| Crystal | Space group | Theory | Result |
|---|---|---|---|
| Ti3TaTe8 | R-3m | r²SCAN+rVV10 | imaginary dielectric function ε2 (interband only) at 0.5 eV 16; imaginary dielectric function ε2 (interband only) at 0.75 eV 25; imaginary dielectric function ε2 (interband only) at 1 eV 17; imaginary dielectric function ε2 (interband only) at 1.25 eV 12; imaginary dielectric function ε2 (interband only) at 1.5 eV 8.3; imaginary dielectric function ε2 (interband only) at 2 eV 4.8 |
| Hg3GeO2F6 | P-3m1 | HSE | calculated smallest direct gap 3.70 eV; calculated band gap in the presence of spin-orbit coupling 3.49 eV; calculated direct gap Eg,dir with spin-orbit coupling included 3.49 eV |
| CuZn | C2/m | r²SCAN | L* 86; a* value 7; CIE 1976 b* coordinate 16; C* value in CIELAB color space 18 |
| LaMgAuZn2 | Imm2 | r²SCAN | occupation n_3d per Zn atom 10; mean energy of the filled zinc 3d states measured from the Fermi level -7.39 eV |
| PdCr2O6 | Pnnm | r²SCAN+U | occupation n_4d per Pd atom 7.8; VBM-referenced center of mass of the occupied Pd 4d partial DOS -4.18 eV; occupation n_3d per Cr atom 3.9; VBM-referenced center of mass of the occupied Cr 3d partial DOS -3.26 eV; occupation n_2p per O atom 4.8; VBM-referenced center of mass of the occupied O 2p partial DOS -3.61 eV |
| SrZnAl | C2/m | r²SCAN | Sr 4d partial density of states at the Fermi level per eV per Sr atom 0.64; Zn 3d partial density of states at the Fermi level per eV per Zn atom 0.009; Al 3p partial density of states at the Fermi level per eV per Al atom 0.66 |
| La2YPdPt2Sn3 | Amm2 | r²SCAN | lanthanum electric field gradient (Vzz) 4.63 ×10²¹ V/m²; asymmetry parameter η of the La EFG tensor 0.72; absolute value of eQV_zz/h at the lanthanum nucleus 23.1 MHz; highest La NQR frequency 4.67 MHz; yttrium electric field gradient (Vzz) 3.11 ×10²¹ V/m²; asymmetry parameter η of the Y EFG tensor 0.11 |
| CaMg2FeH8 | P-3m1 | r²SCAN | occupation n_3d per Fe atom 7.3; VBM-referenced center of mass of the occupied Fe 3d partial DOS -0.85 eV; occupation n_1s per H atom 1.5; VBM-referenced center of mass of the occupied H 1s partial DOS -3.38 eV |
| SrMg2Ga | P4/nmm | r²SCAN | electronic density of states at the Fermi level N(EF) 0.46 per eV per atom |
| Sc3Cu4Sn4 | Immm | r²SCAN | imaginary dielectric function ε2 (interband only) at 0.5 eV 40; imaginary dielectric function ε2 (interband only) at 0.75 eV 23; imaginary dielectric function ε2 (interband only) at 1 eV 19; imaginary dielectric function ε2 (interband only) at 1.25 eV 21; imaginary dielectric function ε2 (interband only) at 1.5 eV 23; imaginary dielectric function ε2 (interband only) at 2 eV 23 |
| BaAu12Ga6 | R-3m | r²SCAN | imaginary dielectric function ε2 (interband only) at 3 eV 7.5; imaginary dielectric function ε2 (interband only) at 5 eV 4.9 |
| SrPtCuGa5 | Imm2 | r²SCAN | calculated band gap in the presence of spin-orbit coupling 0.00 eV |
| Ba2AgAu4Sn3 | P-4m2 | r²SCAN | L* 82; a* value -6; CIE 1976 b* coordinate 8; C* value in CIELAB color space 10 |
| C4H2F2N2O3 | P2_12_12_1 | r²SCAN + spin-orbit coupling | magnitude of the valence-band spin splitting 0.00 meV; spin-orbit-induced spin splitting in the conduction band 0.00 meV |
| LaScSb | P4/nmm | r²SCAN+rVV10 | N(EF) including spin-orbit coupling 0.60 per eV per atom |
| SrAu2As4 | Fddd | r²SCAN+rVV10 | V/N 24.3 Å³ per atom |
| NbZnGa | P4/nmm | r²SCAN | abs. cross section per particle volume (small sphere in water, 400–700 nm) 11 μm²/μm³; abs. cross section per particle volume (small sphere in water, 700–1350 nm) 4.4 μm²/μm³ |
| Ca2Fe(BO3)2 | C2/m | r²SCAN+U | occupation n_3d per Fe atom 6.2; VBM-referenced center of mass of the occupied Fe 3d partial DOS -3.41 eV; occupation n_2p per B atom 1.1; VBM-referenced center of mass of the occupied B 2p partial DOS -6.15 eV; occupation n_2p per O atom 5.1; VBM-referenced center of mass of the occupied O 2p partial DOS -4.41 eV |
| Cu2Te2O5Br2 | P-4 | r²SCAN | shear modulus G 18.7 GPa; E 47.1 GPa; Poisson's ratio σ 0.26; density ρ 5.18 g/cm3; bulk modulus (K) 28.2 GPa; Ranganathan–Ostoja-Starzewski anisotropy index 1.4 |
| Co2Pt | I4_1/amd | r²SCAN | Co-site μ_spin magnitude (incl. SOC) 2.09 μB; Pt-site μ_spin magnitude (incl. SOC) 0.33 μB; total spin magnetization with SOC 4.25 μB per formula unit |
| ScInW2O8 | P-3m1 | HSE | calculated band gap 4.34 eV |
| Sc4Ir2Pt | R-3m | r²SCAN | bare Drude plasma energy 4.11 eV; lowest bulk plasmon energy 12.31 eV; quasi-static Q_LSPR (−ε1/ε2) at 633 nm 0.01; total solar absorptance of an opaque surface 46 %; VLT (10 nm film) 23 %; spectral width of the hyperbolic regime 0.00 eV |
| GaAsS4 | P2_1/c | r²SCAN+rVV10 shifted to the HSE06 gap | long-wavelength refractive index 2.33; ε_inf 5.44; refractive index at a wavelength of 589 nm 2.45; long-wavelength birefringence 0.146; double refraction for 589 nm light 0.170; constringence 14 |
| perovskite neodymium manganite | - | r²SCAN+U | mean combined spin moment of each Mn atom and the polarization it induces 4 μB |
| Ru5PdGa6 | Immm | r²SCAN | imaginary dielectric function ε2 (interband only) at 0.5 eV 71; imaginary dielectric function ε2 (interband only) at 0.75 eV 27; imaginary dielectric function ε2 (interband only) at 1 eV 15; imaginary dielectric function ε2 (interband only) at 1.25 eV 10; imaginary dielectric function ε2 (interband only) at 1.5 eV 8.4; imaginary dielectric function ε2 (interband only) at 2 eV 11 |
| Sc4InAlN2 | P-6m2 | r²SCAN | V/N 16.6 Å³ per atom |
| Mg2PdAu | P4/mmm | r²SCAN | bare Drude plasma energy 7.71 eV; minimum unscreened plasma energy over polarizations 7.60 eV; lowest bulk plasmon energy 13.92 eV; quasi-static Q_LSPR (−ε1/ε2) at 633 nm 2.1; total solar absorptance of an opaque surface 19 %; VLT (10 nm film) 38 % |
| ordered CoAs0.75P0.25 | Pm | r²SCAN | plasma energy ħω_p 3.60 eV; rms band velocity at the Fermi level 4.40 ×10⁵ m/s; ρ0 × λ 17.7 ×10⁻¹⁶ Ω m²; ωp,min 3.00 eV; ħω_p (max) 4.28 eV; resistivity–mean free path product along the best axis 12.6 ×10⁻¹⁶ Ω m² |
| TiRh4Ga3 | P4/mmm | r²SCAN | shear modulus G 65.9 GPa; E 179 GPa; Poisson's ratio σ 0.36; density ρ 10.1 g/cm3; bulk modulus (K) 214 GPa; Ranganathan–Ostoja-Starzewski anisotropy index 2.1 |
| LuYTe3 | C2 | r²SCAN+rVV10 | E_f -1.62 eV atom⁻¹ |
| Ta4AlP | P4/mcc | r²SCAN | plasma energy ħω_p 2.35 eV; rms band velocity at the Fermi level 2.78 ×10⁵ m/s; ρ0 × λ 27.7 ×10⁻¹⁶ Ω m²; ωp,min 2.33 eV; ħω_p (max) 2.36 eV; resistivity–mean free path product along the best axis 27.0 ×10⁻¹⁶ Ω m² |
| Fr2NiCl5 | P4/mmm | r²SCAN+U+rVV10 | Ni-site μ_spin magnitude (incl. SOC) 1.11 μB |